With r2SCAN meta-GGA, we obtain for monoclinic ZnPdGaO$_{4}$ (C2/m) (300 K) an intragranular κ$_{lat}$ along the a axis (grain size 100 nm) of 5.9 W m⁻¹ K⁻¹, a b-axis κ$_{ph}$ within one 100 nm crystallite of 4.8 W m⁻¹ K⁻¹ and a c-axis κ$_{ph}$ within one 100 nm crystallite of 5.3 W m⁻¹ K⁻¹.